Calculated properties

Se2V, 2D sheet, +1.5% in-plane biaxial strain
functional: HSE06
remark: not the ground state; doubtful: this k-mesh is coarse for a metal
WF: 4.72 eV

Hf2MoS8Ti, 2D sheet
functional: PBEsol
WF: 5.76 eV

O8Re2Zr, 2D sheet
functional: r2SCAN
WF: 5.28 eV

GePTe2Ti, 2D sheet, +1% in-plane biaxial strain
functional: PBEsol+SOC
remark: doubtful
WF: 4.99 eV

Cl2ORu, 2D sheet, +2% in-plane biaxial strain
functional: MS2
WF: 6.20 eV

S2Ti, 2D sheet
functional: PBEsol
remark: doubtful
WF: 5.76 eV

NbSn2STe4Se, sheet
functional: revPBE
WF: 4.71 eV

SeSnTe, 2D sheet, using the MoSeTe cell parameters
functional: optB88-vdW
remark: doubtful
WF: 5.59 eV

Zr2Mo2Te3Se5, sheet
functional: PBE
remark: doubtful
WF: 4.94 eV

TaSe2, sheet
functional: MS2
WF: 5.55 eV

S4TaW, 2D sheet
functional: PBE
WF: 5.83 eV

C, sheet, -1.6% biaxial strain in its plane
functional: WC
remark: doubtful
WF: 4.14 eV

NbS2Se2W, 2D sheet, +1.5% in-plane biaxial strain
functional: PBEsol
remark: doubtful
WF: 5.36 eV

CuSnO2, sheet
functional: PBEsol
remark: doubtful
WF: 5.19 eV

CO2V2, 2D sheet
functional: PBEsol
WF: 5.33 eV

Ga2SeTe2, 2D sheet
functional: HSE06
remark: doubtful: this k-mesh is coarse for a metal
WF: 5.36 eV

MoNbTe4, 2D sheet
functional: PBE
WF: 4.79 eV

MoS2SnTe2, 2D sheet, using the MoReS2Te2 cell parameters
functional: PBE
remark: doubtful
WF: 4.57 eV

HfMoS4, 2D sheet, using the TiMoS4 cell parameters
functional: LDA
WF: 6.25 eV

ZrSnS2Se2, sheet, -3% biaxial strain in its plane
functional: RPBE
remark: doubtful
WF: 5.59 eV

CoI2, 2D sheet, using the FeI2 cell parameters
functional: PBE
remark: doubtful
WF: 5.39 eV

Te2V, 2D sheet, using the CrTe2 cell parameters
functional: PBEsol
WF: 4.69 eV

MoSe4Sn, 2D sheet, uniaxially strained in-plane by +0.8%, normal to a shortest lattice vector
functional: LDA
WF: 5.39 eV

NbPdS6Ta, 2D sheet
functional: PW91
WF: 5.52 eV